We ran DFT-LDA on Ni$_3$PdIn$_8$ (Pm$\bar{3}$m, #221) and found that its ΔE$_{mix}$ vs. Fm$\bar{3}$m PdIn$_2$ and Fm$\bar{3}$m NiIn$_2$ is 3.442 meV atom⁻¹.